DFT results

ωB97M-V/SMD//B3LYP-D4 with no outer waters gives [Cu(C₂H₄NO₂)₂]⁻(aq) (distorted T-shaped, singlet, ligand bound by 2 amine N and 1 carboxyl O; ligand, in any protonation state: glycinate) a lowest Wiberg bond order from Cu to the ligand's amine N of 0.24, a highest Wiberg bond order from Cu to the ligand's amine N of 0.25 and a Wiberg bond order from Cu to the ligand's carboxyl O of 0.05.